a-SiO2 (4.1 OH/nm²), band of the antisymmetric Si-O stretch of O bonded to two Si (mixed with the O-C stretch of CH3 bonded to O; one mode per cell) at the reacting site after the step O-H* + SiPh(OMe)3 → O-SiPh(OMe)2* + MeOH, cell covering 1.5 square nanometres / r2SCAN+rVV10 (remark: not checked against measurements; one small patch, and a learned potential made the glass; the product may have lower forms) / IIR per cell (E ⊥ surface): 230 km/mol
hexagonal GaN, In_Ga-V_N, most favourable atomic arrangement for each defect charge / hybrid DFT (HSE06) (remark: a charge isn't stable at this strain; not checked against measurements) / formation enthalpy change of the defect in charge state 0 with +2% equibiaxial strain in the (001) plane: -81 meV
amorphous In-Ga-Zn-O (In:Ga:Zn = 3:2:1), O atom (bonded to 2 In and 1 Ga; 3.86 Å from the defect) at interstitial H (charge -1; as H on metal; nearest metals Zn at 1.7 Å, In at 2.0 Å, Ga at 3.0 Å, In at 3.3 Å and Zn at 3.4 Å) / LAK on r2SCAN geometries (remark: such values missed their lab check; a learned potential made the glass; usually not the lowest form at this charge; includes a lasting rearrangement of the glass) / oxygen-17 quadrupolar coupling C_Q: 4.47 MHz
4H-SiC, Be_C, 4H polytype, charge -1, spin 1/2, on the quasi-cubic site of C, about Cs symmetry, nucleus: Si with 3 C at 1.88 to 1.92 Å and 1 Be at 2.02 Å, 2.02 Å from the atom with the most spin, mean of 2 alike / r2SCAN on HSE06 geometries / spin density integrated over the atom's Voronoi cell: 0.155 electrons